Computed values

Task: estimate the GGA-PBEsol result for CoInAl$_4$ [No. 6].
Answer: mean distance d$_{avg}$ of the 12 nearest atoms from the Al site 2.940 Å